| formula | symmetry | system | method | result |
|---|---|---|---|---|
| ordered Si₀.₅Ge₀.₅C | P4̄m2 | neutral Ge_C (next to 2 Ge and 2 Si), 32 atoms per supercell, pure elements as reference | DFT (r2SCAN) | ΔE_f 4.1 eV |
| Ba2LaCu3O6 | P4/mmm | Sr substituting for Ba, 1 in 4 | vdW-DF2 | substitutional energy 0.2 eV |